Simulation summary

Within r²SCAN, InAl2AsP2 [P3m1] is found to have a formation energy per atom of -0.58 eV atom⁻¹.